Calculated properties

RPBE ΔSCF on r2SCAN+rVV10 geometries run on clean (110) surface of tantalum, surface Ta atom (bonded to 10 Ta, and to Ru of the adsorbate; level with the adsorbate-free surface's top heavy atom; one of 2 alike) beside the adsorbed product of the step RuCp2 → Ru(C5H5)* + C5H5*, θ = 0.81 nm⁻² (remark: its lab check passed, but had no case like this; the product may have lower forms) finished: binding energy of the Ta 4f7/2 photoemission line (zero at the Fermi level, calibrated using one measured line) = 21.82 eV, Ta 4f7/2 relative binding energy (substrate line set to zero) = 0.25 eV
DFT-r2SCAN run on interstitial H near the HfO2/GaN(0001) interface, 2.5 Å inside GaN from interface 1, where its (0001) Ga face meets HfO2, bonds to 1 N in charge state +1 and to 3 Ga in charge state -1 (remark: one site in one model; shallow levels aren't counted) finished: stable charge state q at EF = EV (GaN) = 1 e, stable charge q at the GaN conduction-band edge Fermi level position = -1 e
PBE0-D3(BJ) run on gaseous IrCl3 finished: Ir–Cl distance, centre to ligand = 2.173 Å
RPBE//rev-vdW-DF2 run on RuCl2(CO)3* → RuCl(CO)3* + Cl* on Ru(0001) with 3.9 × 10¹⁴ Cl atoms/cm² present beforehand, surface cell area 1.02 nm² finished: change in apparent activation energy relative to the clean surface, both measured from the gas phase = 1.36 eV